compound  space group  case  theory  remark  result
Cs2PbZn2S4  C2/m  (010)-oriented surface, 4.0 Å slab  PBEsol  -  conduction band minimum below the vacuum level 2.29 eV
Ba3Pt7Sn2  C2/m  neutral Ba-on-Pt antisite (6-fold site), 36-atom cell  r2SCAN  -  D(E) averaged from about 0.4 eV below to about 0.4 eV above E_F 0.409 states/eV per atom
ScOBr  -  neutral Br vacancy in a sheet, 24-atom cell  BLYP  doubtful  conduction band minimum below the vacuum level 3.69 eV
Ag2CuAl2  Imm2  neutral Cu on the Ag site (Cu_Ag) (next to 6 Ag, 2 Al and 4 Cu), simulation box of 35 atoms  BEEF-vdW  -  D(E) averaged from about 0.4 eV below to about 0.4 eV above E_F 0.307 states/eV per atom
CuBSSe  I212121  -  r2SCAN+rVV10  -  calculated max. energy gap near E_F 1.794 eV; calculated E_LUMO − E_HOMO 1.794 eV
InGaTe3  P21/c  (001)-oriented surface, 22.1 Å slab  LDA  -  calculated bandgap energy 0.72 eV
FrOsF6  R-3  -  AM05  -  maximum local spin moment 2.160 μB
ordered Ga0.25Al0.75As0.75Sb0.25  P3m1  (11-20)-oriented surface, 6.1 Å slab  r2SCAN  -  conduction band minimum below the vacuum level 4.45 eV
Ca2MgRh3  -  film with its surfaces parallel to the (10-10) planes, about 10 Å thick, orientation given in the ordered crystal's axes, with lanthanum in place of the outermost calcium  PBEsol  -  D(E) averaged from about 0.2 eV below to about 0.2 eV above E_F 0.761 states/eV per atom
gamma-TiCu  P4/nmm  Ta substituting for Ti, 1 in 16  PET-OMat-S (machine-learned potential)  -  energy of substitution 0.38 eV
Pt7Cu5  C2  Ni on the Pt site (Ni_Pt) (site 3 of 5), 1 in every 21 substituted  HSE03  -  D(E) averaged from about 0.4 eV below to about 0.4 eV above E_F 0.648 states/eV per atom
CaLa4Y  P4/mmm  -  PET-MAD-S 1.6 (machine-learned potential)  -  Hill-averaged shear modulus G_H 7.67 GPa; Hill-averaged Young's modulus 20.68 GPa; elastic stiffness c11 43.87 GPa; elastic stiffness c12 9.68 GPa; elastic stiffness c13 20.71 GPa; elastic stiffness c33 22.16 GPa